Simulation summary

According to OFR2, Au4Ag4Pb (I4/mmm) has a DOS within ~0.2 eV of E$_F$ of 0.283 states/eV per atom.
According to r²SCAN, Sr$_2$Ir (#12) has a DOS within ~0.2 eV of E$_F$ of 0.541 states/eV per atom and a relative energy E$_{rel}$ (reference: Fm-3m structure) of -53.11 meV per atom.
According to LDA, Sc$_4$O (#64) ([001]–[010] shear strain: +3.6%) has a DOS within ~0.2 eV of E$_F$ of 1.658 states/eV per atom.
At the GGA-PBEsol level, CePt2Zn3 (P6/mmm) (-3% biaxial strain in the (0001) plane, other dimensions held) (remark: doubtful) shows a DOS within ~0.2 eV of E$_F$ of 1.204 states/eV per atom and a largest local spin magnetic moment μ$_{spin}$ of 0.001 μ_B.
At the r²SCAN level, Fe7Ni3 (C2/m) (-1% uniaxial strain along [001]) shows a DOS within ~0.2 eV of E$_F$ of 0.752 states/eV per atom, an electron spin polarization in an energy window around E$_F$ of -67.59 % and a largest local spin magnetic moment μ$_{spin}$ of 2.777 μ_B.
At the TPSS level, Pt$_3$Ag$_2$Cu$_2$ (#107) shows a DOS within ~0.2 eV of E$_F$ of 0.642 states/eV per atom.
According to r2SCAN-L, Zr$_3$Pd$_5$ (#123) (+1.5% uniaxial strain parallel to [110]) has a DOS within ~0.2 eV of E$_F$ of 0.550 states/eV per atom.
At the HSE level, BaY$_2$Hg$_4$ (#71) shows a DOS within ~0.2 eV of E$_F$ of 0.595 states/eV per atom.